First-principles data

With DFT (r2SCAN), we obtain for Ba4Ge2O (P21/m) an avg. Bader vol. (Ba) of 33.1 Å³, an avg. Bader vol. (Ge) of 46.8 Å³ and an avg. Bader vol. (O) of 17.9 Å³.
Calculations on orthorhombic InRu$_{6}$V$_{5}$ (Immm) with DFT (r2SCAN) yield a ΔE$_{f}$ of -0.27 eV per atom.
With r²SCAN+U shifted to the HSE06 gap, we obtain for tetragonal FeAgCaF$_{6}$ (P4$_{2}$nm) a long-wavelength index of refraction of 1.55, a high-frequency dielectric constant of 2.41, a n(589 nm) of 1.58, a Δn(λ → ∞) of 0.012, a Δn at 589 nm of 0.008 and an Abbe number of 22.
Calculations on monoclinic Al$_{2}$HgCl$_{8}$ (C2/c) with r²SCAN+rVV10 yield a m$_{e}$* along b of 1.1 m₀, a m$_{n}$* at 2° to the bc-plane normal of 1.4 m₀ and an electron effective mass m$_{e}$* at 2° from c of 1.6 m₀.